Simulation summary

crystal & case & functional & remark & total adsorption energy of both molecules before reaction, negative if bound [eV] & net reaction energy including product desorption, relative to the separated reactants [eV] & E_rxn at the best site found, isolated reactants to isolated products [eV] & final-state energy before desorption, relative to the separated reactants [eV] & product desorption energy [eV] \\
\hline
amorphous SiO2 with 4.1 OH per nm² & etch step (*O)2SiF2 + HCl(g) + H2O(g) → (*O)SiClF2 + *OH + H2O(g) (HCl breaking the Si-O back bond, with H2O as the proton's relay; once the site has reacted with 1 HF), at a site where one Si atom starts bonded to F at 1.57, F at 1.58, O at 1.59, O at 1.61 Å, 1.45 nm² cell & HSE06-D3(BJ)//r²SCAN+rVV10 & not checked against measurements; one patch of a glass that a learned potential made; one site of one small amorphous model; the surface is metastable, as it has a lower form & -1.19 & -0.03 & -0.11 & -0.50 & 0.47 \\